Calculated properties

amorphous phase of In-Ga-Zn-O with 1:3:2 cation stoichiometry, O atom (of a hydroxyl; neighbours Zn at 2.01 Å (which has 4 O), In at 2.21 Å (5 O), Zn at 2.23 Å (4 O); H at 0.971 Å; 0.97 Å from the defect) at interstitial H (charge +1; as a hydroxyl; nearest metals Zn at 2.4 Å, In at 2.5 Å, Zn at 2.6 Å, Ga at 2.8 Å and Zn at 3.5 Å), 1 eV broadening, energies calibrated against the measured ZnO peak / r²SCAN with half a core hole (remark: not checked against measurements; a learned potential made the glass) / peak cross-section of the O K-edge absorption (1st of 3 peaks) 1.44 Mb / peak cross-section of the O K-edge absorption (2nd of 3 peaks) 0.83 Mb / peak cross-section of the O K-edge absorption (3rd of 3 peaks) 0.89 Mb
amorphous In-Ga-Zn oxide (In:Ga:Zn = 2:3:1), O atom (neighbours Ga at 1.94 Å (which has 5 O), Ga at 1.95 Å (5 O), Ga at 2.15 Å (5 O), In at 2.18 Å (5 O); 2.49 Å from the defect) at an O vacancy (charge 0; the missing O was bonded to 1 In and 2 Ga; nearest metals Ga at 1.5 Å, Ga at 1.5 Å, In at 2.3 Å, Ga at 2.7 Å and Ga at 3.5 Å), 1 eV broadening, energy scale calibrated to ZnO's measured peak / r²SCAN with half a core hole (remark: not checked against measurements; a learned potential made the glass) / peak cross-section of the O K-edge absorption (1st of 2 peaks) 1.37 Mb / peak cross-section of the O K-edge absorption (2nd of 2 peaks) 1.11 Mb